We ran rev-vdW-DF2 on W₂B (I4/mcm) (shear strain of +1.8% between the [001] and [100] directions) and found that its electronic density of states near the Fermi level (within about 0.2 eV) is 0.573 states/eV per atom. When Mn2Co2PdPt5Ni6 (Fmm2) is calculated with DFT-PBEsol, the average volume per atom is 13 Å³/atom. We ran mBEEF on V₂PdCu (P4/mmm) and found that its E_form is -0.1 eV/atom. When TiTaMoCo (F4̄3m) is calculated with MACE-MPA-0 (machine-learned potential) (remark: without LO-TO splitting), the top zone-centre optical mode is 232 1/cm. We ran TM on Sc₃P₂Bi (P6₃/mmc) (remark: doubtful: the average over energy may be far from the value at the Fermi level itself, and can even change the other way) and found that its electronic density of states near the Fermi level (within about 0.4 eV) is 0.382 states/eV per atom. We ran MACE-MPA-0 (machine-learned potential) on Hf₂V₃Fe (R3̄m) and found that its wavenumber of the lowest-lying optical phonon at the Brillouin zone centre (negative if imaginary) is 112.5 1/cm. We ran DFT (LDA) on C₁₆H₆S₆ (C2/c) (under an applied pressure of 1.5 GPa) and found that its hole effective mass (harmonic mean over directions) is 1.070 m0. When CeNiSi (I4₁md) is calculated with OFR2, the calculated Eg is 0.0 eV.